(11-20)-oriented wurtzite zinc telluride surface (#186), 8.6-Å-thick slab / PBEsol / avg. NN distance r_NN: 2.580 Å / slab thickness d between the centres of the outermost atoms: 6.804 Å / minimum nearest-neighbour distance: 2.560 Å
ordered PdSe₁.₅S₀.₅ (#4) / r2SCAN (remark: doubtful: it includes the strain energy of another functional's geometry) / formation energy from the elements: -0.31 eV per atom
TiO2 (P63/mmc) / PBEsol / formation energy from the elements: -3.05 eV per atom; vs lab value: TiO2 (phase not stated): formation enthalpy = -944.7 kJ/mol (298 K)
(100)-oriented Au₅Li₂ surface (#12), 4.7-Å-thick slab / PBEsol / γ_surf: 0.88 J/m²
GaInN₃Sc (#8) / PBEsol / density ρ: 5.528 g/cc / avg. NN distance r_NN: 2.029 Å / unit cell dimension a: 17.85 Å / length of lattice vector b: 3.403 Å / c-axis lattice parameter: 5.371 Å / lattice parameter β (conventional cell): 90.14 deg
(111)-oriented L12 FePd₃ surface (#221), 11.2-Å-thick slab / LDA (remark: doubtful: it includes the strain energy of another functional's geometry) / γ_surf: 1.96 J/m²
(010)-oriented Ag₄CGeS₆ surface (#8), 5.9-Å-thick slab / r2SCAN / calculated min. direct gap: 1.212 eV
(010)-oriented NiSi₂Zr surface (#31), 11.3-Å-thick slab / PBEsol / electronic DOS in a window of about ±0.2 eV centered on the Fermi energy: 0.508 states/eV per atom